Computed values

compound & symmetry & system & theory & result \\
\hline
Ga₂In₂As₃Sb & Cm, No. 8 & - & SevenNet-l3i5 (machine-learned potential) & softest optical mode frequency at q = 0 (negative if unstable) 41.20 cm⁻¹ \\
NiO₂ & - & 2D form, -1.5% biaxial strain in its plane & PW91 & softest optical mode frequency at q = 0 (negative if unstable) 491.1 cm⁻¹ \\
trigonal Te & P3₂21, No. 154 & -2.25% biaxial strain in the (0001) plane & PET-OMat-S+D3(BJ) (machine-learned potential) & softest optical mode frequency at q = 0 (negative if unstable) 76.96 cm⁻¹ \\
ZrCoSc₂O₆ & Fm3̄m, No. 225 & - & MACE-MPA-0 (machine-learned potential) & softest optical mode frequency at q = 0 (negative if unstable) -341.2 cm⁻¹ \\
AlGaIn₂O₆ & R3, No. 146 & - & PBEsol & softest optical mode frequency at q = 0 (negative if unstable) 138.2 cm⁻¹; ε∞ (isotropic average) 4.434; directionally averaged long-wavelength refractive index 2.106; refractive index difference ne − no -0.069 \\
Hg4TeSe2S & P-42m & - & Stillinger-Weber (force field) & softest optical mode frequency at q = 0 (negative if unstable) 58.56 cm⁻¹ \\
Pt2GeSi & P4mm & - & PET-OMat-S (machine-learned potential) & softest optical mode frequency at q = 0 (negative if unstable) 63.76 cm⁻¹ \\
MoW & Cmme, No. 67 & at 12 GPa & r2SCAN & softest optical mode frequency at q = 0 (negative if unstable) 109.8 cm⁻¹ \\
Cs₂Ge₂Br₃I₃ & Cm, No. 8 & - & PET-OMat-S (machine-learned potential) & softest optical mode frequency at q = 0 (negative if unstable) 15.28 cm⁻¹ \\
Ti₂CO₂ & I4̄m2, No. 119 & at 3 GPa & PBEsol & softest optical mode frequency at q = 0 (negative if unstable) 155.9 cm⁻¹ \\
HgZnSe2 & R3m & -2% biaxial strain in the (0001) plane & Stillinger-Weber (force field) & softest optical mode frequency at q = 0 (negative if unstable) 58.10 cm⁻¹ \\
Y2BiO2 & I4/mmm & +1.5% biaxial strain in the (001) plane & r2SCAN & softest optical mode frequency at q = 0 (negative if unstable) 54.00 cm⁻¹ \\